crystal & system & functional & remark & result \\
\hline
a-HfO$_2$ (6.7 OH/nm²) & C atom (bonded to 2 O and C) of intact adsorbed acetic acid, surface coverage 0.84 nm⁻² & HSE06 ΔSCF on r2SCAN+rVV10 geometries & not checked against measurements; one small patch, and a learned potential made the glass; less sure, as electrons probably drifted into a level that the hole pulls down & C 1s BE shift (reference: C attached to C and 2 O in AcOH vapor) -1.15 eV \\
amorphous SiO2 with 4.1 OH per nm² & C atom (in C2H8NSi; bonded to 3 H and N; one of 2 alike) of the adsorbed product of the step O-SiH(NMe2)2* → O-SiH2(NMe2)* + MeN=CH2 (earlier: SiH(NMe2)3 binds at O-H and loses NMe2 as HNMe2), coverage 0.69 per nm² & HSE06 ΔSCF on r2SCAN+rVV10 geometries & not checked against measurements; one small patch, and a learned potential made the glass; the surface is metastable, as it has a lower form; the product may have lower forms & shift in carbon 1s binding energy from that of carbon bonded to 3 H and N in tris(dimethylamino)silane vapour 0.30 eV \\
Ru(0001) with a quarter monolayer of atomic oxygen adsorbed at hcp hollows in a (2×2) arrangement & C atom (bonded to H and 2 C, and to Ru of the surface; one of 6 alike) of intact adsorbed benzene, surface coverage 0.99 nm⁻² & r2SCAN ΔSCF on r2SCAN+rVV10 geometries & not checked against measurements & core-level C 1s binding-energy shift (relative to C bonded to H and 2 C in gaseous C6H6, after adding the adsorbate-free surface's work function) -0.96 eV; initial-state part of the C 1s shift (relative to C bonded to H and 2 C in gaseous C6H6, after adding the adsorbate-free surface's work function) 1.88 eV; final-state (screening) part of the C 1s shift (relative to C bonded to H and 2 C in gaseous C6H6, after adding the adsorbate-free surface's work function) -2.84 eV \\
adsorbate-free Mo (110) facet & C atom (in C2H6Si; bonded to 3 H and Si, and to Mo of the surface) of the adsorbed product of the step SiMe3* → SiMe2* + Me* (earlier: SiMe3(NMe2) dissociates at its bond to NMe2), surface coverage 0.89 nm⁻² & r2SCAN ΔSCF on r2SCAN+rVV10 geometries & not checked against measurements; the product may have lower forms & shift in carbon 1s binding energy, after adding the work function of the surface without adsorbate, from that of C bonded to 3 H and one Si in N,N-dimethyltrimethylsilylamine vapour -1.09 eV; initial-state C 1s binding-energy shift vs. C bound to 3 H and Si in gas-phase (dimethylamino)trimethylsilane, after adding the adsorbate-free substrate's work function 1.78 eV; final-state contribution to the C 1s core-level shift relative to C bonded to 3 H and Si in gas-phase SiMe3(NMe2) (work function of the adsorbate-free surface added) -2.87 eV \\
Si(100)-p(2×2) (clean, buckled dimers) & C atom (bonded to H and 2 C) of intact adsorbed acetylacetone (enol), surface coverage 0.85 nm⁻² & HSE06 ΔSCF on r2SCAN+rVV10 geometries & not checked against measurements; at best metastable, as a reacted form is lower & C 1s core-level shift (CLS) referenced to the C with H and 2 C as bonded neighbors in an isolated Hacac molecule -1.15 eV \\
α-Al$_2$O$_3$ (0001) (hydroxylated, bridging OH: 15.3 nm⁻²) & C atom (in CH3AlCl; bonded to 3 H and Al) of the adsorbed product of the step O-H* + AlMe2Cl → O-AlMeCl* + CH4, surface coverage 0.73 nm⁻² & HSE06 ΔSCF on r2SCAN+rVV10 geometries & not checked against measurements; the product may have lower forms & C 1s core-electron binding energy shift (ΔCEBE) relative to C attached to 3 H and Al in an isolated (CH3)2AlCl molecule -2.71 eV \\